Within PBEsol (partly with r²SCAN force constants) + T-matrix and Boltzmann transport, a B_In center in GaInZnO4 [No. 160] (ordered model, charge +3, 1 unpaired electron, B relaxed off the site, no free-carrier scattering, averaged over directions) (remark: the same calculation in r2SCAN missed its lab check on dopants that give free carriers; the defect's scattering is probably a little low; leaves out scattering by the defect's spin or reorientation; the real, disordered material conducts heat much less well) is found to have a defect concentration giving Δκ_L/κ_L,0 = −10% at room temperature of 1.2e+19 cm⁻³ and a defect concentration giving Δκ_L/κ_L,0 = −50% at room temperature of 2e+20 cm⁻³.